Calculated properties

One Kr atom in organosilicate glass (SiCOH) with CH3/Si = 1 (Si22C22O33H66 model) (at the bottleneck of one simulation cell, centered 1.68 Å from the nearest atom of the unperturbed glass, shortest guest–host contact Kr···H 2.71 Å) was studied in r2SCAN+rVV10 (remark: not checked against measurements; the glass is a bond-switching model; the gas only turns or shifts at the saddle; the top is approximate, as no saddle converged), where its Ea for permeation (highest transition state on the easiest route through the glass vs. the free gas) equals 0.36 eV, its diffusion activation energy ED (maximum along the most favourable pathway through the glass, measured from the most stable site) equals 0.58 eV and its ZPE correction to the activation energy of permeation equals 0.01 eV.
One Ne atom in HfAl2O5 with an amorphous structure (at one cell's bottleneck, in a ring of 4 Al, 1 Hf and 5 O atoms, centred 1.87 Å from the nearest atom of the undisturbed glass, closest contact Ne to O 2.19 Å) was studied in rev-vdW-DF2 on r2SCAN+rVV10 geometries (remark: not checked against measurements; a learned potential made the glass; the top is approximate, as no saddle converged), where its Ea for permeation (highest transition state on the easiest route through the glass vs. the free gas) equals 2.07 eV and its diffusion activation energy ED (maximum along the most favourable pathway through the glass, measured from the most stable site) equals 1.13 eV.
One N2 molecule in SnO2 with an amorphous structure (at one cell's bottleneck, in a ring of 5 Sn and 5 O atoms, centred 1.64 Å from the nearest atom of the undisturbed glass, closest contact N to O 2.26 Å) was studied in rev-vdW-DF2 on r2SCAN+rVV10 geometries (remark: not checked against measurements; a learned potential made the glass; bonds of the glass change; for the intact gas, which may also react with the glass), where its Ea for permeation (highest transition state on the easiest route through the glass vs. the free gas) equals 4.18 eV and its diffusion activation energy ED (maximum along the most favourable pathway through the glass, measured from the most stable site) equals 4.07 eV.
One N2 molecule in borophosphosilicate glass with three B and two P to 14 Si (modelled as Si28B6P4O75) (at one cell's bottleneck, in a ring of 5 Si, 3 B, 2 P and 10 O atoms, centred 1.99 Å from the nearest atom of the undisturbed glass, closest contact N to B 2.56 Å) was studied in r2SCAN+rVV10 (remark: not checked against measurements; the glass is a bond-switching model), where its Ea for permeation (highest transition state on the easiest route through the glass vs. the free gas) equals 0.92 eV, its diffusion activation energy ED (maximum along the most favourable pathway through the glass, measured from the most stable site) equals 1.20 eV and its ZPE correction to the activation energy of permeation equals 0.05 eV.
One H2O molecule in amorphous Nb2O5 (at one cell's bottleneck, in a ring of 8 Nb and 8 O atoms, centred 2.13 Å from the nearest atom of the undisturbed glass, closest contact H to O 1.68 Å) was studied in rev-vdW-DF2 on r2SCAN+rVV10 geometries (remark: not checked against measurements; a learned potential made the glass; for the intact gas, which may also react with the glass; the energy may include a settling of the glass; a lower path may be missing), where its Ea for permeation (highest transition state on the easiest route through the glass vs. the free gas) equals 0.21 eV and its diffusion activation energy ED (maximum along the most favourable pathway through the glass, measured from the most stable site) equals 1.51 eV.
One N2 molecule in Zr2Al2O7 with an amorphous structure (at one cell's bottleneck, in a ring of 1 Al, 3 Zr and 4 O atoms, centred 1.84 Å from the nearest atom of the undisturbed glass, closest contact N to O 2.18 Å) was studied in PBE0-D3(BJ) on r2SCAN+rVV10 geometries (remark: not checked against measurements; a learned potential made the glass; bonds of the glass change; for the intact gas, which may also react with the glass; the gas is partly an ion, which semilocal DFT favours; the barrier is only a lower bound for its path; a lower path may be missing), where its Ea for permeation (highest transition state on the easiest route through the glass vs. the free gas) equals 5.03 eV and its diffusion activation energy ED (maximum along the most favourable pathway through the glass, measured from the most stable site) equals 3.75 eV.
Within r2SCAN+rVV10, one Ne atom in amorphous Ga2O3 (at one cell's bottleneck, in a ring of 5 Ga and 5 O atoms, centred 1.47 Å from the nearest atom of the undisturbed glass, closest contact Ne to O 2.34 Å) (remark: not checked against measurements; a learned potential made the glass; bonds of the glass change) is found to have an Ea for permeation (highest transition state on the easiest route through the glass vs. the free gas) of 2.03 eV, a diffusion activation energy ED (maximum along the most favourable pathway through the glass, measured from the most stable site) of 1.69 eV and a ZPE correction to the activation energy of permeation of 0.04 eV.
Within PBE0-D3(BJ) on r2SCAN+rVV10 geometries, one triplet O2 molecule in MgAl2O4 with an amorphous structure (at one cell's bottleneck, in a ring of 4 Al, 1 Mg and 5 O atoms, centred 1.93 Å from the nearest atom of the undisturbed glass, closest contact O to Al 2.22 Å) (remark: not checked against measurements; a learned potential made the glass; bonds of the glass change; the search can miss sites where the gas takes an electron or reacts; for the intact gas, which may also react with the glass; the gas is partly an ion, which semilocal DFT favours; some of the gas's spin passes to the glass; one of the path's saddles is unconfirmed, so the barrier may be too low; a lower path may be missing) is found to have an Ea for permeation (highest transition state on the easiest route through the glass vs. the free gas) of 4.75 eV and a diffusion activation energy ED (maximum along the most favourable pathway through the glass, measured from the most stable site) of 3.12 eV.
One Ar atom in Ta3N5 with an amorphous structure (at one cell's bottleneck, in a ring of 5 Ta and 5 N atoms, centred 1.78 Å from the nearest atom of the undisturbed glass, closest contact Ar to N 2.44 Å) was studied in r2SCAN+rVV10 (remark: not checked against measurements; a learned potential made the glass; bonds of the glass change; a lower path may be missing), where its Ea for permeation (highest transition state on the easiest route through the glass vs. the free gas) equals 5.70 eV and its ZPE correction to the activation energy of permeation equals 0.04 eV.
Within PBE0-D3(BJ) on r2SCAN+rVV10 geometries, one triplet O2 molecule in non-crystalline SiOₓ of composition x = 1.5 (Si44O66 cell) (at one cell's bottleneck, in a ring of 7 Si and 7 O atoms, centred 2.32 Å from the nearest atom of the undisturbed glass, closest contact O to O 2.50 Å) (remark: not checked against measurements; the glass is a bond-switching model; the search can miss sites where the gas takes an electron or reacts) is found to have an Ea for permeation (highest transition state on the easiest route through the glass vs. the free gas) of 0.79 eV and a diffusion activation energy ED (maximum along the most favourable pathway through the glass, measured from the most stable site) of 0.99 eV.
Within PBE0-D3(BJ) on r2SCAN+rVV10 geometries, one He atom in Sc2O3 with an amorphous structure (at one cell's bottleneck, in a ring of 3 Sc and 3 O atoms, centred 1.82 Å from the nearest atom of the undisturbed glass, closest contact He to Sc 1.92 Å) (remark: not checked against measurements; a learned potential made the glass) is found to have an Ea for permeation (highest transition state on the easiest route through the glass vs. the free gas) of 1.68 eV and a diffusion activation energy ED (maximum along the most favourable pathway through the glass, measured from the most stable site) of 1.45 eV.
One N2 molecule in CaMgSi2O6 with an amorphous structure (at one cell's bottleneck, in a ring of 2 Ca, 1 Mg, 3 Si and 6 O atoms, centred 1.46 Å from the nearest atom of the undisturbed glass, closest contact N to O 2.38 Å) was studied in PBE0-D3(BJ) on r2SCAN+rVV10 geometries (remark: not checked against measurements; a learned potential made the glass; bonds of the glass change; a lower path may be missing), where its Ea for permeation (highest transition state on the easiest route through the glass vs. the free gas) equals 3.02 eV and its diffusion activation energy ED (maximum along the most favourable pathway through the glass, measured from the most stable site) equals 2.39 eV.
Within r2SCAN+rVV10, one Ar atom in LaAlO3 with an amorphous structure (at one cell's bottleneck, in a ring of 4 Al, 2 La and 6 O atoms, centred 1.13 Å from the nearest atom of the undisturbed glass, closest contact Ar to O 2.59 Å) (remark: not checked against measurements; a learned potential made the glass; bonds of the glass change) is found to have an Ea for permeation (highest transition state on the easiest route through the glass vs. the free gas) of 3.59 eV and a ZPE correction to the activation energy of permeation of 0.03 eV.